| Compound | Case | Functional | Remark | Result |
|---|---|---|---|---|
| a-InGaZnO4 | O atom (bonded to 2 In, 1 Ga and 1 Zn; 3.60 Å from the defect) at interstitial H (charge -1; as a hydroxyl; nearest metals Zn at 2.2 Å, Ga at 2.2 Å, Ga at 2.6 Å, Zn at 2.8 Å and In at 3.1 Å) | LAK on r2SCAN geometries | such values missed their lab check; a learned potential made the glass; metals trap two of the electrons, and in HSE06 such forms are almost never as stable as charge +1; includes a lasting rearrangement of the glass | C_Q (e²qQ/h) of ¹⁷O 2.98 MHz |
| indium gallium oxide (amorphous, 1 In per 1 Ga) | O atom (bonded to 2 In and 2 Ga; to 1 In and 2 Ga without the defect; 2.53 Å from the defect) at interstitial H (charge -1; as H on metal; nearest metals In at 1.8 Å, Ga at 2.3 Å, Ga at 2.9 Å, In at 3.0 Å and Ga at 3.2 Å) | LAK on r2SCAN geometries | such values missed their lab check; a learned potential made the glass; usually not the lowest form at this charge | C_Q (e²qQ/h) of ¹⁷O 2.39 MHz |
| amorphous In-Zn oxide (In:Zn = 1:1) | O atom (bonded to 3 In; to 4 In without the defect; 3.47 Å from the defect) at an O vacancy (charge 0; the missing O was bonded to 3 In and 1 Zn; nearest metals In at 2.0 Å, In at 2.4 Å, Zn at 2.6 Å, In at 2.8 Å and Zn at 3.4 Å) | HSE06 on r2SCAN geometries | such values missed their lab check; a learned potential made the glass | C_Q (e²qQ/h) of ¹⁷O 5.07 MHz |
| a-InGaZnO (In:Ga:Zn = 4:2:3) | O atom (bonded to 3 In; 2.60 Å from the defect) at an O vacancy holding two H (charge 0; as two H on metals; the missing O was bonded to 3 In; nearest metals In at 2.0 Å, In at 2.2 Å, In at 2.3 Å, Ga at 3.0 Å and Zn at 3.1 Å) | LAK on r2SCAN geometries | such values missed their lab check; a learned potential made the glass | C_Q (e²qQ/h) of ¹⁷O 4.93 MHz |
| amorphous In-Ga-Zn oxide (In:Ga:Zn = 1:3:6) | O atom (neighbours Zn at 1.88 Å (which has 5 O), Ga at 1.89 Å (4 O), Zn at 1.92 Å (4 O); 2.42 Å from the defect) at interstitial H (charge -1; as H on metal; nearest metals Ga at 1.6 Å, Zn at 1.9 Å, Ga at 2.5 Å, Zn at 3.2 Å and Zn at 3.5 Å) | LAK on r2SCAN geometries | such values missed their lab check; a learned potential made the glass; usually not the lowest form at this charge | C_Q (e²qQ/h) of ¹⁷O 3.25 MHz; electric-field-gradient (EFG) asymmetry η 0.07 |
| a-InGaZnO (In:Ga:Zn = 2:1:2) | O atom (bonded to 2 In and 2 Zn; 3.81 Å from the defect) at interstitial H (charge -1; as a hydroxyl; nearest metals Ga at 2.3 Å, In at 2.4 Å, Zn at 2.7 Å, In at 2.7 Å and Zn at 2.8 Å) | HSE06 on r2SCAN geometries | such values missed their lab check; a learned potential made the glass; it may ionize in a larger cell; metals trap two of the electrons, and in HSE06 such forms are almost never as stable as charge +1 | C_Q (e²qQ/h) of ¹⁷O 3.32 MHz |
| indium gallium oxide (amorphous, 1 In per 5 Ga) | O atom (bonded to 3 Ga at 1.86 to 2.18 Å), melt-quench model no. 2, without defects | HSE06 on r2SCAN geometries | such values missed their lab check; a learned potential made the glass | C_Q (e²qQ/h) of ¹⁷O 5.11 MHz |
| a-InGaZnO (In:Ga:Zn = 1:3:2) | O atom (bonded to 1 In, 1 Ga and 1 Zn; 3.58 Å from the defect) at interstitial H (charge +1; as a hydroxyl; nearest metals Zn at 2.4 Å, Zn at 2.5 Å, In at 2.6 Å, Zn at 2.7 Å and Zn at 3.0 Å) | HSE06 on r2SCAN geometries | such values missed their lab check; a learned potential made the glass | C_Q (e²qQ/h) of ¹⁷O 4.37 MHz |
| a-InGaZnO (In:Ga:Zn = 2:2:1) | O atom (bonded to 1 In, 1 Ga and 1 Zn at 1.81 to 2.12 Å), melt-quench model no. 3, without defects | HSE06 on r2SCAN geometries | such values missed their lab check; a learned potential made the glass | C_Q (e²qQ/h) of ¹⁷O 5.16 MHz |
| a-InGaZnO (In:Ga:Zn = 1:2:1) | O atom (bonded to 1 In and 2 Ga; to 1 In and 3 Ga without the defect; 3.13 Å from the defect) at interstitial H (charge +1; as a hydroxyl; nearest metals In at 2.7 Å, Ga at 2.9 Å, In at 2.9 Å, Ga at 3.2 Å and Ga at 3.3 Å) | LAK on r2SCAN geometries | such values missed their lab check; a learned potential made the glass; includes a lasting rearrangement of the glass | C_Q (e²qQ/h) of ¹⁷O 4.90 MHz |
| amorphous In-Ga oxide (In:Ga = 3:1) | O atom (bonded to 3 In and 1 Ga; 2.62 Å from the defect) at an O vacancy holding two H (charge 0; as two H on metals; the missing O was bonded to 1 In and 2 Ga; nearest metals Ga at 1.9 Å, Ga at 2.0 Å, In at 2.3 Å, In at 3.2 Å and Ga at 3.2 Å) | LAK on r2SCAN geometries | such values missed their lab check; a learned potential made the glass; the sign means little, as η is near 1 | C_Q (e²qQ/h) of ¹⁷O 2.09 MHz |
| amorphous In-Ga-Zn oxide (In:Ga:Zn = 1:1:2) | O atom (bonded to 1 In, 1 Ga and 2 Zn at 1.88 to 2.12 Å), defect-free, quenched sample 2 | r2SCAN with semicore states | such values missed their lab check; a learned potential made the glass | C_Q (e²qQ/h) of ¹⁷O -2.54 MHz |
| amorphous In-Zn oxide (In:Zn = 5:1) | O atom (bonded to 3 In and 1 Zn; 2.83 Å from the defect) at an O vacancy (charge +2; the missing O was bonded to 4 In; nearest metals In at 2.3 Å, In at 2.5 Å, In at 2.6 Å, In at 2.7 Å and Zn at 3.2 Å) | r2SCAN | such values missed their lab check; a learned potential made the glass; the sign means little, as η is near 1 | C_Q (e²qQ/h) of ¹⁷O 2.77 MHz; electric-field-gradient (EFG) asymmetry η 0.97 |
| a-InGaZnO (In:Ga:Zn = 3:1:1) | O atom (bonded to 3 In; 3.05 Å from the defect) at interstitial H (charge -1; as H on metal; nearest metals In at 1.9 Å, In at 2.0 Å, In at 2.7 Å, Zn at 2.9 Å and In at 3.2 Å) | LAK on r2SCAN geometries | such values missed their lab check; a learned potential made the glass; usually not the lowest form at this charge; includes a lasting rearrangement of the glass | C_Q (e²qQ/h) of ¹⁷O 4.96 MHz |
| gallium zinc oxide (amorphous, 1 Ga per 1 Zn) | O atom (of a hydroxyl; neighbours Ga at 1.91 Å (which has 5 O), Zn at 1.97 Å (3 O); H at 0.970 Å; 0.97 Å from the defect) at interstitial H (charge -1; as a hydroxyl; nearest metals Ga at 2.4 Å, Zn at 2.4 Å, Zn at 2.7 Å, Zn at 3.1 Å and Zn at 3.2 Å) | HSE06 on r2SCAN geometries | such values missed their lab check; a learned potential made the glass; metals trap two of the electrons, and in HSE06 such forms are almost never as stable as charge +1; includes a lasting rearrangement of the glass; the sign means little, as η is near 1 | C_Q (e²qQ/h) of ¹⁷O 7.17 MHz; electric-field-gradient (EFG) asymmetry η 0.83 |
| amorphous Ga2O3 | O atom (bonded to 3 Ga; 2.75 Å from the defect) at an O vacancy (charge 0; the missing O was bonded to 4 Ga; nearest metals Ga at 1.5 Å, Ga at 1.8 Å, Ga at 2.3 Å, Ga at 2.3 Å and Ga at 3.4 Å) | r2SCAN | such values missed their lab check; a learned potential made the glass | C_Q (e²qQ/h) of ¹⁷O 4.28 MHz; electric-field-gradient (EFG) asymmetry η 0.60 |
| amorphous In-Ga-Zn oxide (In:Ga:Zn = 4:1:1) | O atom (bonded to 2 In, 1 Ga and 1 Zn; 3.51 Å from the defect) at interstitial H (charge -1; as a hydroxyl; nearest metals In at 2.3 Å, Zn at 2.4 Å, In at 2.6 Å, In at 2.7 Å and In at 3.4 Å) | LAK on r2SCAN geometries | such values missed their lab check; a learned potential made the glass; it may ionize in a larger cell; metals trap two of the electrons, and in HSE06 such forms are almost never as stable as charge +1; includes a lasting rearrangement of the glass | C_Q (e²qQ/h) of ¹⁷O 2.93 MHz |
| a-In2O3 | O atom (bonded to 4 In; 2.53 Å from the defect) at an O vacancy holding one H (charge -1; as H on metal; the missing O was bonded to 3 In; nearest metals In at 1.4 Å, In at 1.9 Å, In at 2.3 Å, In at 3.1 Å and In at 3.8 Å) | HSE06 on r2SCAN geometries | such values missed their lab check; a learned potential made the glass; metals trap two of the electrons, and in HSE06 such forms are almost never as stable as charge +1 | C_Q (e²qQ/h) of ¹⁷O 0.74 MHz |
| a-InGaZnO (In:Ga:Zn = 1:1:4) | O atom (bonded to 2 In and 1 Zn; 2.79 Å from the defect) at interstitial H (charge -1; as a hydroxyl; nearest metals Zn at 2.5 Å, Zn at 2.6 Å, In at 2.7 Å, In at 2.8 Å and Zn at 2.9 Å) | LAK on r2SCAN geometries | such values missed their lab check; a learned potential made the glass; it may ionize in a larger cell; metals trap two of the electrons, and in HSE06 such forms are almost never as stable as charge +1 | C_Q (e²qQ/h) of ¹⁷O 3.26 MHz |
| a-InGaZnO (In:Ga:Zn = 10:1:1) | O atom (bonded to 4 In; 2.63 Å from the defect) at interstitial H (charge -1; as H on metal; nearest metals In at 1.9 Å, In at 2.2 Å, In at 2.6 Å, In at 3.2 Å and In at 3.3 Å) | LAK on r2SCAN geometries | such values missed their lab check; a learned potential made the glass; usually not the lowest form at this charge | C_Q (e²qQ/h) of ¹⁷O -2.83 MHz |